L12 ZrRh3 | RPBE (remark: not checked against measurements) | ρ₀λ product (constant mean free path approximation): 7.42 ×10⁻¹⁶ Ω m²
clean Mo(110), reaction [C5H4N]* + Mo(NtBu)2(NMe2)2 → NMe2* + [C5H4N]Mo(NtBu)2(NMe2)* (Mo(NtBu)2(NMe2)2 = bis(tert-butylimido)bis(dimethylamido)molybdenum) at a full inhibitor layer of pyridine (bound by pyridine → C5H4N* + ½ H2; 4.6 per nm²), 1.54 nm² periodic slab model | optB88-vdW//r2SCAN+rVV10 (remark: not checked against measurements; from a constrained structure, not a true saddle) | transition-state energy referenced to the reactants at infinite separation: 4.48 eV | activation energy E_a referenced to the adsorbed state: 5.46 eV
S at the symmetric (11-21)[1-100] tilt GB in Ru (hcp), Ru-site substitution, solute areal density 4.77 nm⁻² | r²SCAN | minimum S–Ru separation: 2.31 Å | Bader charge q_B of the S impurity: -0.54 e | normal expansion relative to the clean grain boundary: -0.08 Å
3C-carborundum, beryllium on the silicon site (Be_{Si}), charge state -1, 1 unpaired electron, free-carrier scattering neglected | PBEsol (partly with r2SCAN force constants) + T-matrix and Boltzmann transport (remark: the same calculation in r2SCAN missed its lab check on dopants that give free carriers; the defect's scattering is probably a little low; leaves out scattering by the defect's spin or reorientation; may not be converged in the phonon mesh; from a small supercell, whose images affect the defect strongly; sensitive to a small gap between the defect's levels) | number density of defects degrading the 300 K lattice thermal conductivity by 10%: 1.1e+19 per cm³ | number density of defects degrading the 300 K lattice thermal conductivity by 50%: 1.5e+20 per cm³